According to DFT-PBE, a neutral Ta-on-Co antisite (TaCo) (site 1 of 2) in Co2Ta in R-3m (under +1% of biaxial strain in the (111) plane, 24-atom cell, Co-rich) (remark: doubtful: it includes the strain energy of another functional's geometry) has a formation energy of 1.8 eV.